Simulation summary

FeGeO3 clinopyroxene (C2/c)
functional: vdW-DF
DOS near EF (about ±0.4 eV): 0.377 states/eV per atom
spin polarization ratio near the Fermi energy: -98.24 %
maximum spin magnetic moment on a single atom: 3.591 Bohr magnetons

Ti₃SnC (Cmcm)
functional: LDA
DOS near EF (about ±0.4 eV): 0.693 states/eV per atom

Sn3CuO4, F substituting for O (next to 4 Sn) in a sheet, 1 in 16
functional: HISS
DOS near EF (about ±0.4 eV): 0.102 states/eV per atom

Mg₄La₃Sc (P4/mmm), Li-for-Mg substitution (LiMg) (9-fold site), 6.25% Li-doped
functional: PBEsol
DOS near EF (about ±0.4 eV): 1.061 states/eV per atom

Ti₁₀Al₃Sb₃ (P-62m), neutral vacancy on the Sb sublattice (VSb), cell size N_atoms = 32
functional: r2SCAN
DOS near EF (about ±0.4 eV): 0.923 states/eV per atom

LaSnSe (I4/mmm)
functional: PBEsol
DOS near EF (about ±0.4 eV): 0.545 states/eV per atom

Ta3AsP2 (P-6m2), S substituting for P, 1 in 8
functional: SOGGA
DOS near EF (about ±0.4 eV): 0.187 states/eV per atom

1T-niobium disulfide (P-3m1)
functional: mBEEF
DOS near EF (about ±0.4 eV): 0.518 states/eV per atom

La₅Cu₂Bi (I4/mcm), Ba-for-La substitution (BaLa) (12-fold site), 1-in-20 replacement
functional: BEEF-vdW
remark: doubtful: the cells may differ in a second way, such as a distortion that only some of them made, so their differences needn't come from the stated change
DOS near EF (about ±0.4 eV): 1.245 states/eV per atom

Mn₂Pt₉Sn (P4/mmm), neutral vacancy on the Pt sublattice (VPt) (site 2 of 4), cell size N_atoms = 24
functional: r2SCAN
DOS near EF (about ±0.4 eV): 0.645 states/eV per atom
spin polarization ratio near the Fermi energy: 17.35 %
total spin magnetic moment of the cell: 17.48 Bohr magnetons
maximum spin magnetic moment on a single atom: 4.207 Bohr magnetons

Ti₃NbGe₈ (C222), Zr-for-Ti substitution (ZrTi) (site 2 of 2), 1-in-6 replacement
functional: r2SCAN
DOS near EF (about ±0.4 eV): 0.307 states/eV per atom

AuAg₂Sn (P4/mmm)
functional: HSE12s
DOS near EF (about ±0.4 eV): 0.255 states/eV per atom

BaLaTe₂ (P4/mmm), S-for-Te substitution (STe) (next to 4 Ba and 2 La), 1-in-16 replacement
functional: HSE06
DOS near EF (about ±0.4 eV): 0.369 states/eV per atom

Ni2PdSi4 (Cm)
functional: HSE06
DOS near EF (about ±0.4 eV): 0.251 states/eV per atom

VRu₄Ge₃ (I4/mmm), neutral vanadium-on-Ru antisite defect, cell size N_atoms = 32
functional: LDA
DOS near EF (about ±0.4 eV): 0.581 states/eV per atom
spin polarization ratio near the Fermi energy: 15.61 %
total spin magnetic moment of the cell: 0.854 Bohr magnetons
maximum spin magnetic moment on a single atom: 0.477 Bohr magnetons

Co₂AuS₄ (I4₁/amd), Cu-for-Au substitution (CuAu), 1-in-4 replacement
functional: OFR2
DOS near EF (about ±0.4 eV): 0.475 states/eV per atom

W₄MoO₁₂ (I4/mmm), vanadium-for-W substitution, 1-in-8 replacement
functional: PBEsol
DOS near EF (about ±0.4 eV): 0.349 states/eV per atom
spin polarization ratio near the Fermi energy: 0.34 %
maximum spin magnetic moment on a single atom: 1.034 Bohr magnetons

Y₂Pd₆P₃ (P31m)
functional: TM
DOS near EF (about ±0.4 eV): 0.441 states/eV per atom

YScCu₂Ga₂ (P-3m1), In-for-Ga substitution (InGa), 1-in-12 replacement
functional: HSE06
DOS near EF (about ±0.4 eV): 0.368 states/eV per atom

PtNi₅GeSi₅ (Pm)
functional: HSE12s
DOS near EF (about ±0.4 eV): 0.210 states/eV per atom

ScAu₂AgGa₂ (P-3m1), Hf-for-Sc substitution (HfSc), 1-in-6 replacement
functional: PBEsol
DOS near EF (about ±0.4 eV): 0.444 states/eV per atom

SrAu₆Ga₄ (P-6m2), In-for-Ga substitution (InGa) (9-fold site), 1-in-12 replacement
functional: HSE06
DOS near EF (about ±0.4 eV): 0.294 states/eV per atom

Sr₂SnSb₂ (P4/mbm)
functional: LDA
DOS near EF (about ±0.4 eV): 0.535 states/eV per atom

YTe₂ (P4/nmm), neutral vacancy on the Te sublattice (VTe) (5-fold site), cell size N_atoms = 24
functional: HSE03
DOS near EF (about ±0.4 eV): 0.327 states/eV per atom